First-principles data

We ran r²SCAN on CoVWN4 in Imm2 and found that its site magnetic moment (max.) is 2.19 μB, its saturation magnetisation μ_0M_s is 0.31 T and its ferromagnetic stabilization energy relative to the lowest competing magnetic order is 47 meV per magnetic atom.
We ran r²SCAN+U on CaCu5O6 in P42/mmc and found that its site magnetic moment (max.) is 0.65 μB, its saturation magnetisation μ_0M_s is 0.00 T and its ferromagnetic stabilization energy relative to the lowest competing magnetic order is -101 meV per magnetic atom.